Simulation summary

r²SCAN predicts that L10 AlMn (-2.4% (110) biaxial strain) has a strain perpendicular to the (110) plane of 1.861 %. r²SCAN gives beta-Sn (-2% (110) biaxial strain) a strain perpendicular to the (110) plane of 1.493 %. r²SCAN gives In2Ba3O6 (space group I4/mmm, #139) (-1% (110) biaxial strain) a strain perpendicular to the (110) plane of 0.621 %. HSE gives chalcopyrite CdGeP2 (space group I-42d) (-3% biaxial strain in the (110) plane) a strain perpendicular to the (110) plane of 2.291 %. r²SCAN predicts that Co2TaB2 (space group I4/mmm, #139) (-1.5% (110) biaxial strain) has a strain perpendicular to the (110) plane of 0.800 %. HSE gives PbHgSe2 (space group P-4m2, #115) (+3% (110) biaxial strain) a strain perpendicular to the (110) plane of -5.298 %. GGA-PBEsol predicts that epsilon-Ti2N (space group P42/mnm) (-1% biaxial strain in the (110) plane) has a strain perpendicular to the (110) plane of 0.496 %. HSE predicts that tetragonal SrC2 (space group I4/mmm) (-1.2% biaxial strain in the (110) plane) has a strain perpendicular to the (110) plane of 0.463 %. r²SCAN predicts that Pd4Ru2Sc3Zr3 (space group I4/mmm, #139) (+0.8% (110) biaxial strain) has a strain perpendicular to the (110) plane of -0.652 %.